Calculations on an N vacancy near the interface of SiO2 deposited on the polar faces of Al0.25Ga0.75N (5.9 Å inside Al0.25Ga0.75N from its N-polar (000-1) interface with SiO2 (interface 2), bonded to 2 Al and 2 Ga) with HSE (remark: one site in one model; this method missed its lab check) yield a trap energy ET − Ev in Al0.25Ga0.75N band-edge reference, vertical transition +1 → 0 of 4.05 eV, a Franck-Condon shift in the final state of the +1 → 0 charge transition of 0.78 eV, a trap energy ET − Ev in Al0.25Ga0.75N band-edge reference, vertical transition 0 → +1 of 2.42 eV, a Franck-Condon shift in the final state of the 0 → +1 charge transition of 0.86 eV and a ΔQ = (Σ mi ΔR_i²)^½ between charge states +1 and 0 of 3.2 amu^½ Å.